Ga substituting for B in cubic BAs (F-43m) (1 in 16) was studied in r²SCAN, where its length of lattice vector a equals 4.844 Å, its doped-site bond distance d_avg, averaged over the 4 nearest neighbours equals 2.313 Å and its ΔV_atom/V_atom equals 3.630 %. a Hf2Zr2Nb3N7(100) slab (C2/m, monoclinic) (9.9 Å slab) was studied in PBEsol, where its work function equals 3.15 eV. Within HSE06, a Cd2ZnSSe2(11-20) slab (P3m1, trigonal) (4.1 Å slab) is found to have an average nearest-neighbour interatomic distance of 2.424 Å, a slab thickness d between the centres of the outermost atoms of 2.747 Å and a separation of the closest pair of atoms of 2.276 Å. Within SCAN, Cd2HgS3 (P3m1, trigonal) is found to have a theoretical direct gap Eg,dir of 0.623 eV. As substituting for Sb in Sc4SbTe3 (Cmmm) (1 in 4) was studied in r²SCAN, where its length of lattice vector a equals 8.325 Å, its length of lattice vector b equals 11.74 Å, its length of lattice vector c equals 4.140 Å, its doped-site bond distance d_avg, averaged over the 6 nearest neighbours equals 2.661 Å and its ΔV_atom/V_atom equals -1.054 %. Within vdW-DF3-opt2, a Ta substitutional on Ti (site 2 of 3) in Ti10Ge7 (P-31m, trigonal) (1/20 substitution) (remark: doubtful: it includes the strain energy of another functional's geometry) is found to have a substitutional energy of 0.47 eV. an InAlPSb(11-20) slab (P3m1, trigonal) (8.5 Å slab) was studied in PBEsol+D3(BJ), where its IP equals 4.87 eV. Within PBEsol, a neutral Sn self-interstitial in Pb4SnSTe4 (C2/m, monoclinic) (30-atom simulation cell, with respect to the elemental phases) is found to have an energy of formation of 2.27 eV. Within SevenNet-l3i5+D3(BJ) (machine-learned potential), a neutral Pt-on-Mg antisite in MgPt3O8 (R-3m) (48-atom cell, from the pure elements) is found to have an energy of formation of 3.49 eV. Within HSE06, tetragonal scheelite BiVO4 is found to have a theoretical widest band gap in the vicinity of the Fermi level of 3.291 eV and a theoretical highest occupied to lowest unoccupied eigenvalue gap of 3.291 eV. Within PBEsol+D3(BJ), an Au substitutional on Mg (6-fold site) in Mg2ZnAs2 (P3m1, trigonal) (1/12 substitution) is found to have a theoretical widest band gap in the vicinity of the Fermi level of 0.417 eV and a theoretical highest occupied to lowest unoccupied eigenvalue gap of 0.000 eV. a SnTe3(100) slab (P4/nmm, tetragonal) (6.6 Å slab) was studied in HSE06 (remark: doubtful: it includes the strain energy of another functional's geometry), where its γ_surf equals 0.19 J m-2.